DFT results

first intermediate in the aqueous cleavage of the Zr-N bond of Zr(OH)3-NHZr(OH)3 (a cluster model of the oxidised surface of a nitride of Zr) by H2O2 (keeping its O-O bond), 3 further explicit waters, etchant at 1 mol/L, a path on which the metal first binds the new group; at this point: with the bond whole and a new group other than water on the metal by ωB97M-V/SMD//B3LYP-D4 => Zr-N Wiberg bond order (bond to the leaving group) 0.39, intrinsic atomic orbital charge on the central Zr 1.70 e, intrinsic atomic orbital charge on the leaving N -0.98 e
intermediate in the aqueous cleavage of the Zr-N bond of ZrF3-NHZr(OH)3 (a cluster model of the oxidised surface of a nitride of Zr) by HCl, 3 further explicit waters, etchant at 1 mol/L, its parts already together, a path on which the metal first binds the new group; at this point: with the bond whole and a new group other than water on the metal by ωB97M-V/SMD//B3LYP-D4 => Zr-N Wiberg bond order (bond to the leaving group) 0.48, intrinsic atomic orbital charge on the central Zr 1.75 e, intrinsic atomic orbital charge on the leaving N -0.97 e
first transition state in the aqueous cleavage of the Zr-N bond of ZrF3-NHZr(OH)3 (a cluster model of the oxidised surface of a nitride of Zr) by F⁻, 3 further explicit waters, etchant at 1 mol/L, a path on which the metal first binds the new group; at this point: Zr-F forms by ωB97M-V/SMD//B3LYP-D4 => Zr-N Wiberg bond order (bond to the leaving group) 0.49, intrinsic atomic orbital charge on the central Zr 1.86 e, intrinsic atomic orbital charge on the leaving N -1.00 e, Zr-F Wiberg bond order (forming bond) 0.07
first transition state in the aqueous cleavage of the Zr-N bond of Zr(OH)3-NH2 (a cluster model of the oxidised surface of a nitride of Zr) by HF, 3 further explicit waters, etchant at 1 mol/L, a path on which the metal first binds the new group; at this point: Zr-F forms by ωB97M-V/SMD//B3LYP-D4 => Zr-N Wiberg bond order (bond to the leaving group) 0.40, intrinsic atomic orbital charge on the central Zr 1.72 e, intrinsic atomic orbital charge on the leaving N -0.78 e, Zr-F Wiberg bond order (forming bond) 0.10
the intermediate in the aqueous cleavage of the Zr-N bond of ZrF3-NHZr(OH)3 (a cluster model of the oxidised surface of a nitride of Zr) by HF with H3O⁺, 3 further explicit waters, etchant at 1 mol/L, its parts already together, a path on which the metal first binds the new group; at this point: with the bond whole and a new group other than water on the metal by ωB97M-V/SMD//B3LYP-D4 => Zr-N Wiberg bond order (bond to the leaving group) 0.42, intrinsic atomic orbital charge on the central Zr 1.90 e, intrinsic atomic orbital charge on the leaving N -0.99 e, Zr-O Wiberg bond order (new bond) 0.34
the transition state in the aqueous cleavage of the Zr-N bond of Zr(OH)3-NH2 (a cluster model of the oxidised surface of a nitride of Zr) by acid hydrolysis with H3O⁺, 3 further explicit waters, etchant at 1 mol/L, hydrolysis; at this point: Zr-N breaks by ωB97M-V/SMD//B3LYP-D4 => Zr-N Wiberg bond order (bond to the leaving group) 0.08, intrinsic atomic orbital charge on the central Zr 1.77 e, intrinsic atomic orbital charge on the leaving N -0.84 e